Calculated properties

self-trapped holes (a peroxide at charge +2) in amorphous Ga-Zn oxide (Ga:Zn = 2:1) was studied in DD-PBE0 (remark: a learned potential made the glass; not checked against measurements, and a related check on crystals missed), where its standard deviation over sites at the top of the valence band of the transition level (+2/0) equals 0.17 eV and its standard deviation over sites at the top of the valence band of the transition level above valence band (+2/0) equals 0.20 eV.
The Mg-Ge pair (Mg_Ga–Ge_Ga) in alpha-GaN (most favourable atomic arrangement for each defect charge) was studied in r²SCAN (remark: not checked against measurements), where its relaxation volume (charge 0) equals 1.7 Å³, its slope of the formation energy with tensile biaxial strain in the (001) plane (charge 0) equals -46 meV/%, its slope of the formation energy with tensile strain under uniaxial stress along [100] (charge 0, minimum over orientations) equals -22 meV/% and its slope of the formation energy with tensile strain under uniaxial stress along [100] (charge 0, maximum over orientations) equals -13 meV/%.
CoSi (space group P213) (B20 structure, in tension along [100], other stresses relaxed) was studied in RPBE (remark: the same calculation in r2SCAN missed its lab check), where its ideal tensile strength (first peak of the true stress) equals 21.3 GPa.
Within r2SCAN on r2SCAN+rVV10 geometries, one CH4 molecule in amorphous TiSi2O6 (remark: not checked against measurements; a learned potential made the glass; in some cells a lower path may be missing) is found to have a barrier to permeation (highest point of the easiest path through the glass, relative to the free gas, median over 5 cells) of 2.11 eV.
The band of the symmetric C-H stretch of CH2 bonded to O and Ru (one mode per cell) at the reacting site after the step OMe* → H2C=O* + H* (earlier: OMe is adsorbed alone) on adsorbate-free Ru(0001) (slab model with a cell area of 1.0 nm²) was studied in r2SCAN+rVV10 (remark: the product may have lower forms), where its mean length of the stretching bonds equals 1.097 Å and its Cartesian force constant between the bond's two atoms (along the bond) equals 28.8 eV/Å².
Te on Se's site in MgZnSe2 (space group P-4m2) (an ordered alloy, in the growth that favours it most, with chemical potentials relative to the elements of 0 eV for Te and -0.59 eV for Se) was studied in r2SCAN+rVV10 with HSE06 band edges (remark: an unsure finite-size correction; not checked against measurements), where its formation energy with Fermi level at valence band top (charge +3) equals 0.98 eV.
Within LAK on r2SCAN geometries, a Zn atom (neighbours O at 1.98, 2.09 and 2.10 Å; H at 1.75 Å; nearest metal Ga at 2.74 Å; 1.68 Å from the defect) at an O vacancy holding one H (charge 0; as H on metal; the missing O was bonded to 2 Ga and 1 Zn; nearest metals Zn at 1.7 Å, Ga at 2.1 Å, Ga at 2.1 Å, Ga at 3.4 Å and Zn at 3.4 Å) in amorphous Ga-Zn oxide (Ga:Zn = 1:2) (remark: not checked against measurements; a learned potential made the glass; it may ionize in a larger cell; the isotropic part lacks core polarization; this form is never the stable one in HSE06) is found to have an isotropic ⁶⁷Zn hyperfine coupling of 33.1 MHz, a principal ⁶⁷Zn hyperfine value (smallest in size) of 27.8 MHz, a principal ⁶⁷Zn hyperfine value (middle in size) of 29.8 MHz and a principal ⁶⁷Zn hyperfine value (largest in size) of 41.6 MHz.
A Bi substitutional on As in monoclinic As2Te3 (Wyckoff letter i, multiplicity 4, bonded to 3 Te, mean bond length 2.67 Å) was studied in r2SCAN+rVV10, where its Bader charge of the Bi atom (defect charge 0) equals 0.69 e.
Within HSE, Ge on Si's site next to Pt on Si's site in diamond cubic Si (space group Fd-3m) (net spin 0 μB at charge +2 and 1 μB at charge +1) (remark: the pair isn't bound at some charges) is found to have a mass-weighted displacement ΔQ between the charge states (+2/+1) of 2.31 amu^½ Å and a largest displacement of an atom between the charge states (+2/+1) of 0.11 Å.
Within r²SCAN, the Mo interstitial in corundum (Al2O3) (total magnetic moment 1 μB for q = -1 and 0 μB for q = -2) (remark: one charge is never the lowest (negative U); such values missed their lab check) is found to have an emission width at 0 K (hole capture at charge -2) of 0.68 eV.
The reaction Nb-O + H2S → Nb-SH + H-O of one molecule with one Nb-O bond in a-Nb2O5 (one typical bond, r = 2.01 Å, θ(Nb–O–Nb) = 141°, nearest neighbors of attacked Nb: 5 O, of leaving O: 2 Nb) was studied in r2SCAN on r2SCAN+rVV10 geometries (remark: barely checked against measurements; a learned potential made the glass; other bonds change too; probably about 0.2 eV too low, to judge by coupled cluster on molecules; the search is unsure in glasses with a metal; includes the molecule's move from another atom, where it may react more easily; the attacked bond doesn't fully break), where its activation barrier (from the molecule's lowest state beside the bond) equals 1.03 eV.
Within ωB97X-D3(BJ), the transition state of the gas-phase ligand exchange MoBr4 + BCl3 → MoBr3Cl + BBrCl2 (triplet path, step 2 of 2) is found to have a B-Br distance (bond that the reaction forms) of 1.99 Å and a B-Br Mayer bond order (bond that the reaction forms) of 0.99.
Within GGA-PBEsol, randomly distributed Ga_Al substitutional defects in Al (space group #225) (25.0 defects per 100 lattice sites) (remark: a cell changed shape, which a film might not allow) is found to have a root-mean-square displacement of the atoms from their lattice sites of 0.03 Å and a largest principal strain against the perfect crystal at equal volume (in any cell, uncertain by up to 2 points) of 3.8 %.
Within HSE, interstitial H near the interface of amorphous SiO2 on β-Ga2O3(-201) (5.2 Å into the β-Ga2O3 from interface 2, bonded to 1 O at charge +1, bonded to 2 Ga at charge -1) (remark: one site in one model; one charge is only metastable; the H stays a proton, with its electrons on the stack's own atoms; this method missed its lab check) is found to have a vertical level above valence band of β-Ga2O3 (charge 0 to +1) of 3.22 eV, a relaxation energy after the vertical transition (charge 0 to +1) of 1.39 eV and a mass-weighted displacement ΔQ between the charge states (+1/0) of 3.5 amu^½ Å.
Within GGA-PBEsol, Ti2N (space group #136) (anti-rutile-type structure, in shear on (010) along [001], other stresses relaxed) is found to have a true shear stress (at 1.4% shear strain) of 2.10 GPa, a true shear stress (at 3.5% shear strain) of 5.21 GPa, a true shear stress (at 7% shear strain) of 10.3 GPa, a true shear stress (at 10.5% shear strain) of 15.0 GPa, a true shear stress (at 14% shear strain) of 18.9 GPa and a true shear stress (at 17.5% shear strain) of 21.1 GPa.
Within HSE06 on r2SCAN geometries, P63mc 4H-SiC with 6.25% Se occupancy of the C sublattice (3.0×10²¹ cm⁻³) (uncharged dopants in a regular array, each on a hexagonal site next to 4 silicon atoms, r2SCAN lattice as before doping, 3m symmetry at the dopant, SOC ignored) (remark: not checked against measurements; the structure may be peculiar to so small a cell; another form is close in energy, and other methods may prefer it; the conduction band edge is ill-defined) is found to have a shift on doping of the lowest level into which the conduction band edge splits of -3.041 eV, a spectral weight of the lowest level into which the conduction band edge splits of 11 %, a shift on doping of the second-lowest level into which the conduction band edge splits of -0.373 eV, a spectral weight of the second-lowest level into which the conduction band edge splits of 16 %, a shift on doping of the third-lowest level into which the conduction band edge splits of -0.099 eV and a spectral weight of the third-lowest level into which the conduction band edge splits of 39 %.